indium gallium oxide (amorphous, 1 In per 5 Ga), O atom (bonded to 1 In and 2 Ga; 2.91 Å from the defect) at an O vacancy (charge +2; the missing O was bonded to 3 Ga; nearest metals Ga at 2.2 Å, Ga at 2.3 Å, Ga at 2.3 Å, Ga at 3.4 Å and In at 3.4 Å)
functional: HSE06 on r2SCAN geometries
remark: such values missed their lab check; a learned potential made the glass
¹⁷O C_Q: 6.19 MHz

indium gallium oxide (amorphous, 3 In per 1 Ga), O atom (bonded to 2 In and 1 Ga; 3.59 Å from the defect) at an O vacancy with one H 2.3 Å away (charge -1; as H on metal; the missing O was bonded to 3 In; the metals nearest to the vacant site are In at 1.3 Å, In at 2.0 Å, In at 2.5 Å, In at 3.7 Å and In at 3.8 Å)
functional: HSE06 on r2SCAN geometries
remark: such values missed their lab check; a learned potential made the glass; the structure isn't a minimum in HSE06; it may ionize in a larger cell; metals trap two of the electrons, and in HSE06 such forms are almost never as stable as charge +1
¹⁷O C_Q: 6.30 MHz

amorphous Ga-Zn oxide (Ga:Zn = 5:1), O atom (bonded to 3 Ga and 1 Zn at 1.89 to 2.41 Å), defect-free, quenched sample 3
functional: HSE06 on r2SCAN geometries
remark: such values missed their lab check; a learned potential made the glass
¹⁷O C_Q: 3.31 MHz

amorphous In-Ga-Zn oxide (In:Ga:Zn = 3:2:1), O atom (bonded to 1 Ga and 3 Zn; 2.70 Å from the defect) at interstitial H (charge -1; as a hydroxyl; nearest metals In at 2.4 Å, Zn at 2.4 Å, In at 2.5 Å, Ga at 2.6 Å and In at 3.1 Å)
functional: LAK on r2SCAN geometries
remark: such values missed their lab check; a learned potential made the glass; metals trap two of the electrons, and in HSE06 such forms are almost never as stable as charge +1; the sign means little, as η is near 1
¹⁷O C_Q: 3.72 MHz